Computed values

## bare ruthenium(0001), reaction [C6H5N]H* + NiCp2 → [C6H5N]Ni(C5H5)* + CpH (NiCp2 = bis(cyclopentadienyl)nickel) at a full inhibitor layer of aniline (bound by aniline → C6H6N* + ½ H2; 1.9 per nm²), less one molecule per cell,, 1.57 nm² cell
r2SCAN+rVV10 results
remark: a spectator ligand has slipped on or left its metal
r‡(H–C) for the reacting atoms: 1.31 Å
r‡(Ni–N) for the reacting atoms: 1.92 Å
r‡(N–H) for the reacting atoms: 1.41 Å
transition-state Ni···C separation, minimum of 5 reacting pairs: 2.26 Å
d(Ni–C)_TS, longest of 5 reacting pairs: 3.57 Å

## 4H-SiC(0001) surface with each outermost Si atom capped by a single H, reaction Si-H* + MoCl5 → Si-Cl* + MoHCl4, 0.98 nm² cell
r2SCAN+rVV10 results
remark: on the hexagonally stacked one of this polytype's two terraces
atoms-in-molecules (AIM) charge of the reacting Si atom at the transition state: 2.70 e
atoms-in-molecules (AIM) charge of the reacting H atom at the transition state: -0.46 e
atoms-in-molecules (AIM) charge of the reacting Mo atom at the transition state: 2.04 e
atoms-in-molecules (AIM) charge of the reacting Cl atom at the transition state: -0.54 e